Simulation summary

* Li2BiH5 (space group No. 87): SevenNet-l3i5+D3(BJ) (machine-learned potential) (remark: doubtful: it relaxed to a cell whose proportions differ from the given one's by over 8%) min. optical phonon freq. at Γ (imag. as negative) -568.5 cm-1
* MgGeO2 (space group No. 99): rev-vdW-DF2 min. optical phonon freq. at Γ (imag. as negative) 63.53 cm-1
* Co2PdPt (space group No. 11): EAM (force field) min. optical phonon freq. at Γ (imag. as negative) 86.11 cm-1
* CuAlCr4S8 (space group F-43m), -1.5% biaxial strain in the (001) plane: GGA-PBE min. optical phonon freq. at Γ (imag. as negative) 122.8 cm-1
* MnFe4Co3 (space group No. 35): MEAM (force field) min. optical phonon freq. at Γ (imag. as negative) 32.03 cm-1
* ordered Mg0.5Cd0.5Cl2, freestanding sheet, +2% uniaxial strain in its plane, at right angles to a shortest lattice vector: GGA-PBEsol min. optical phonon freq. at Γ (imag. as negative) 69.40 cm-1
* 3R-MoTe2 (space group R3m): DFT-LDA min. optical phonon freq. at Γ (imag. as negative) 121.5 cm-1
* ordered Sn0.375Si0.625 (space group No. 38): PET-OMAD-S (machine-learned potential) min. optical phonon freq. at Γ (imag. as negative) 34.04 cm-1